A (0001) slab of hexagonal zinc metatitanate (sites: 1) was studied in the study of adsorption in the RPA (on RPBE's orbitals and r2SCAN's structures), where its adsorption energy of OH in the random phase approximation equals 2.15 eV.
The (001) surface of Rh2In5 [C2/m] was studied in RPA, on RPBE's structures, where its adsorption energy of OH in the random phase approximation equals -0.16 eV, its RPA adsorption energy of O equals 0.37 eV and its RPA adsorption energy of O relative to that of OH equals 0.53 eV.
A (0001) slab of rhombohedral Sc3SbTe2 [R-3m] (sites: 1) was studied in RPA, on RPBE's structures, where its adsorption energy of OH in the random phase approximation equals -2.71 eV.
Within RPA, on RPBE's structures, a (100) slab of FeB-type YNi is found to have an adsorption energy of OH in the random phase approximation of -2.27 eV.
Within RPA, on RPBE's structures, a (0001) slab of hexagonal PrRhIn [P-62m] is found to have an adsorption energy of OH in the random phase approximation of -1.81 eV, a RPA adsorption energy of O of -2.01 eV and a RPA adsorption energy of O relative to that of OH of -0.19 eV.
Within RPA, on RPBE's structures, a (001) slab of monoclinic Ho2RhGe2 [C2/m] is found to have an adsorption energy of OH in the random phase approximation of -1.97 eV, a RPA adsorption energy of O of -1.96 eV and a RPA adsorption energy of O relative to that of OH of 0.01 eV.
Within RPA, on RPBE's structures, a (10-11) slab of hexagonal BaPd3Tl2 [P6mm] is found to have an adsorption energy of OH in the random phase approximation of -0.43 eV, a RPA adsorption energy of O of 0.48 eV and a RPA adsorption energy of O relative to that of OH of 0.91 eV.
The (110) surface of phi-AgIn2 [I4/mcm] was studied in RPA, on RPBE's structures (remark: relaxed again to a volume 9% larger than its try's), where its adsorption energy of OH in the random phase approximation equals -0.08 eV.
Within RPA, on RPBE's structures, the (001) surface of CuBi [Pmma] is found to have an adsorption energy of OH in the random phase approximation of 1.17 eV.
Within RPA, on RPBE's structures, the (0001) surface of 1T-TiSe2 [P-3m1] is found to have an adsorption energy of OH in the random phase approximation of 1.92 eV.
Within RPA, on RPBE's structures, a (111) slab of tetragonal RhCd2 [P4/mmm] (sites: 1) (remark: relaxed again to a volume 9% larger than its try's) is found to have an adsorption energy of OH in the random phase approximation of 0.15 eV.
A (10-14) slab of rhombohedral Zr2CN [R-3m] (sites: 1) was studied in RPA, on RPBE's structures, where its adsorption energy of OH in the random phase approximation equals -0.86 eV.
A (100) slab of cubic nickel oxide [Fm-3m] (sites: 1) was studied in RPA, on RPBE's structures, where its adsorption energy of OH in the random phase approximation equals -0.16 eV.
Within RPA, on RPBE's structures, a (001) slab of B19 MoPt (sites: 1) is found to have an adsorption energy of OH in the random phase approximation of -0.43 eV.